{"formula": "bixbyite In2O3", "sg": "Ia-3", "case": "Al on In's site next to Ga on In's site, charge +1, spin 1/2, on the In site with 6 O at a mean 2.18 Å and the In site with 6 O at a mean 2.19 Å, about C1 symmetry, nucleus: Ga with 5 O at 1.91 to 2.06 Å, part of the defect, 2.71 Å from the atom with the most spin", "xc": "PBEsol on HSE06 geometries", "spin density integrated over the atom's Voronoi cell [electrons]": -0.004}
{"formula": "GaP (F-43m) with Ge on 3.12% of the P sites (7.7×10²⁰ cm⁻³)", "case": "periodic array of neutral dopants, at the undoped r2SCAN lattice, no spin-orbit coupling", "xc": "DFT (r2SCAN)", "remark": "not checked against measurements", "Fermi level position below the valence band maximum [eV]": 0.190, "CBM position above EF [eV]": 1.892}
{"formula": "Ga-Zn-O in the amorphous phase (Ga:Zn at. ratio 5:1)", "case": "O atom (of a hydroxyl; neighbours Ga at 1.90 Å (which has 4 O), Ga at 2.04 Å (5 O); H at 0.982 Å; 0.98 Å from the defect) at interstitial H (charge +1; as a hydroxyl; nearest metals Ga at 2.3 Å, Ga at 2.4 Å, Ga at 2.6 Å, Zn at 2.6 Å and Ga at 3.1 Å)", "xc": "LAK on r2SCAN geometries", "remark": "such values missed their lab check; a learned potential made the glass", "electric quadrupole coupling constant C_Q of the O-17 nucleus [MHz]": 5.95, "asymmetry ηQ of the quadrupole coupling tensor": 0.84}
{"formula": "non-crystalline In–Ga–Zn oxide with [In]:[Ga]:[Zn] = 3:1:2", "case": "Ga atom (bonded to 4 O; 3.78 Å from the defect) at interstitial H (charge +1; as a hydroxyl; nearest metals Zn at 2.4 Å, Zn at 2.5 Å, Zn at 2.7 Å, Zn at 2.8 Å and Ga at 3.1 Å)", "xc": "DFT (r2SCAN)", "remark": "such values missed their lab check; a learned potential made the glass; the sign means little, as η is near 1", "C_Q(⁷¹Ga) [MHz]": -12.6, "asymmetry ηQ of the quadrupole coupling tensor": 0.99}
{"formula": "wurtzite (B4) ZnO with a bare (101̄0) surface", "case": "N atom (in C9H17N2Zr; bonded to 2 C and Zr, and to Zn of the surface; one of 2 alike) of the adsorbed product of the step ZrCp(NMe2)3 → Zr(C5H5)(NMe2)2* + NMe2*, θ = 0.75 nm⁻²", "xc": "r2SCAN on r2SCAN+rVV10 geometries", "remark": "the product may have lower forms", "atoms-in-molecules (AIM) charge on N in the ground state [e]": -1.26, "Bader charge on core-ionised N, counting the hole's positive charge [e]": -1.20, "number of electrons gained by the adsorbate on core-hole formation from Bader analysis, which overestimates the charge transfer": 0.28}
{"formula": "GeSe₂ (amorphous)", "case": "one HCl molecule, lowest-energy site in one cell, centered 3.35 Å from the nearest atom of the pristine glass, shortest contact H–Se 2.35 Å", "xc": "r2SCAN+rVV10", "remark": "not checked against measurements; a learned potential made the glass", "incorporation energy relative to the isolated gas species (negative if bound) [eV]": -0.37, "zero-point energy correction to the solution energy [eV]": 0.03}
{"formula": "amorphous In-Ga-Zn oxide (In:Ga:Zn = 1:3:6)", "case": "Ga atom (bonded to 4 O; 2.75 Å from the defect) at interstitial H (charge +1; as a hydroxyl; nearest metals Zn at 2.3 Å, Zn at 2.4 Å, Zn at 2.5 Å, Ga at 2.8 Å and Zn at 2.8 Å)", "xc": "LAK on r2SCAN geometries", "remark": "such values missed their lab check; a learned potential made the glass", "C_Q(⁷¹Ga) [MHz]": 20.6}
{"formula": "non-crystalline In–Ga–Zn oxide with [In]:[Ga]:[Zn] = 2:1:3", "case": "In atom (bonded to 5 O; 2.91 Å from the defect) at interstitial H (charge +1; as a hydroxyl; nearest metals Ga at 2.5 Å, In at 2.5 Å, Ga at 2.8 Å, Zn at 2.9 Å and In at 2.9 Å)", "xc": "DFT (r2SCAN)", "remark": "not checked against measurements; a learned potential made the glass; without the cell's charged background, about 0.2 eV higher per unit of positive charge; with the core hole its sign may differ", "initial-state ΔBE(In 1s) vs. the In mean in the defect-free film [eV]": 0.21, "initial-state In 1s core-level binding energy shift relative to the same atom in the defect-free structure [eV]": 0.30}
{"formula": "In-Zn-O in the amorphous phase (In:Zn at. ratio 1:2)", "case": "H atom (neighbours Zn at 1.87 Å (which has 3 O), In at 1.92 Å (5 O), Zn at 1.93 Å (4 O); nearest O at 2.52 and 2.63 Å) at interstitial H (charge -1; as H on metal; nearest metals Zn at 1.9 Å, In at 1.9 Å, Zn at 1.9 Å, Zn at 3.2 Å and Zn at 3.2 Å)", "xc": "HSE06 on r2SCAN geometries", "remark": "such values missed their lab check, which had only other elements; a learned potential made the glass; usually not the lowest form at this charge; includes a lasting rearrangement of the glass; the sign means little, as η is near 1", "NQCC C_Q for ²H [MHz]": 0.032, "asymmetry ηQ of the quadrupole coupling tensor": 0.95}
{"formula": "clean m-HfO₂(001)", "case": "C atom (in C4H10Al; bonded to 2 H, C and Al) of reacted AlEt3 (split into C4H10Al (on Hf and O) and C2H5 (on Hf)), θ = 0.95 nm⁻²", "xc": "PBEsol ΔSCF on r2SCAN+rVV10 geometries", "remark": "not checked against measurements; the surface is metastable, as it has a lower form; other products may be lower", "carbon 1s core-electron binding energy shift (ΔCEBE) from C bonded to 2 H, C and Al in an isolated Al(C₂H₅)₃ molecule [eV]": -0.51}
{"formula": "Ge(OH)₃–OGe(OH)₃ + H₃O⁺(aq) (Ge–O acid hydrolysis, GeO₂ cluster model)", "case": "1 explicit waters beyond the reactants, c(etchant) = 1 mol/L, associative", "xc": "PBE0-D3(BJ)/SMD//B3LYP-D4", "remark": "this method missed its lab check; with so few waters the separated reactants lie too high, so the etchant seems too reactive", "ΔGRC relative to isolated reactants (T = 25 °C) [kJ/mol]": 11.0, "Gibbs free energy change at 25 °C from the separated reactants to transition state 1 (Ge-O bond-forming step) [kJ/mol]": 30.5, "ΔG for forming the first intermediate, an adduct, from the separate reactants at 25 °C [kJ/mol]": 29.1, "Gibbs free energy of the second transition state (H transfer) relative to the separated reactants at 25 °C [kJ/mol]": 46.8, "ΔG(IM2) relative to isolated reactants (adduct, T = 25 °C) [kJ/mol]": 39.6, "ΔG(isolated reactants → TS3) at 25 °C with Ge-O bond breaking and H transfer in TS3 [kJ/mol]": 51.5}
{"formula": "amorphous Si3N4 with 4.3 F and 4.3 NH per nm²", "case": "etch step (*N)2SiF2 + Cl(g) → (*N)SiClF2 + *N• (Cl• breaking the Si-N back bond, from the Si side; once the site has reacted with 1 HF), initial Si site coordination: 2 F at 1.58/1.58 Å + 2 N at 1.73/1.74 Å, A_cell = 1.16 nm²", "xc": "r2SCAN+rVV10", "remark": "one patch of a glass that a learned potential made; one site of one small amorphous model; the saddle covers only a later part of the step; the surface is metastable, as it has a lower form; without the halogen atom's spin-orbit coupling", "zero-point vibrational energy correction to the TS energy, with separated reactants as the zero of energy [eV]": 0.00}